First-principles data

CCSD(T)//ωB97X-D3(BJ) run on Ru–Br bond cleavage on electron attachment to gas-phase RuBr giving Br⁻ and neutral Ru (remark: not checked against measurements; includes a large, rough spin-orbit shift; an atom's spin-orbit lowering may be too small) finished: thermochemical threshold at 0 K = -0.08 eV
r²SCAN-D4//ωB97X-D3(BJ) run on gas-phase dissociative ionization e⁻ + Zr(NH2)3(NMe2) → Zr(NH2)3 + NMe2⁺ + 2 e⁻ (remark: not checked against measurements; a ground state's spin is unsure; the ion is taken intact, though it has a lower isomer) finished: thermochemical threshold at 0 K = 12.09 eV
B2GP-PLYP-D3(BJ)//ωB97X-D3(BJ) run on gas-phase electron-impact dissociative ionization C₂F₅Cl + e⁻ → CF₃⁺ + CF₂Cl + 2e⁻, parent molecule: chloropentafluoroethane (remark: this method's mean absolute error is over its lab check's limit) finished: thermochemical threshold at 0 K = 12.89 eV
CCSD(T)//ωB97X-D3(BJ) run on gas-phase dissociative ionization e⁻ + dmbd → CH3C(CH2)C(CH2)2 + H⁺ + 2 e⁻, parent molecule: 2,3-dimethyl-1,3-butadiene finished: thermochemical threshold at 0 K = 17.46 eV
B2GP-PLYP-D3(BJ)//ωB97X-D3(BJ) run on the gas-phase dissociative electron attachment e⁻ + ScHCl2 → ScHCl⁻ + Cl (remark: not checked against measurements) finished: thermochemical threshold at 0 K = 4.32 eV
ωB97M-V//ωB97X-D3(BJ) run on gas-phase dissociative electron attachment e⁻ + SiEt3Cl → SiEt3⁻ + Cl (remark: not checked against measurements) finished: thermochemical threshold at 0 K = 4.13 eV
r²SCAN-D4//ωB97X-D3(BJ) run on the gas-phase dissociative electron attachment e⁻ + GaMe2(OCH2CF3) → GaMe(OCH2CF3) + CH3⁻ (remark: not checked against measurements) finished: thermochemical threshold at 0 K = 3.09 eV
ωB97M-V//ωB97X-D3(BJ) run on the gas-phase ion-pair formation e⁻ + SnClI → SnCl⁺ + I⁻ + e⁻ (remark: not checked against measurements) finished: thermochemical threshold at 0 K = 6.82 eV
ωB97M-V//ωB97X-D3(BJ) run on Ir(SiH₃)(CO)⁺ (isomerized) + CO + 2e⁻ channel in electron-impact ionization of gas-phase Ir(SiH₃)(CO)₂ (remark: not checked against measurements; unsure, as CCSD(T) disagrees) finished: thermochemical threshold at 0 K = 9.30 eV
r²SCAN-D4//ωB97X-D3(BJ) run on the gas-phase dissociative ionization e⁻ + Rh(NH2)(chd) → Rh(NH2)⁺ + chd + 2 e⁻, chd: 1,3-cyclohexadiene (remark: not checked against measurements) finished: thermochemical threshold at 0 K = 10.69 eV
B2GP-PLYP-D3(BJ)//ωB97X-D3(BJ) run on electron-attachment-induced cleavage of vapor-phase BCl(AsH₃) into neutral B(AsH₃) and the atomic chlorine anion (remark: not checked against measurements; the neutral has a lower form) finished: thermochemical threshold at 0 K = 1.46 eV
r²SCAN-D4//ωB97X-D3(BJ) run on gas-phase dissociative electron attachment e⁻ + PtMe2(cod) → PtMe(cod) + CH3⁻, cod: 1,5-cyclooctadiene (remark: not checked against measurements) finished: thermochemical threshold at 0 K = 3.00 eV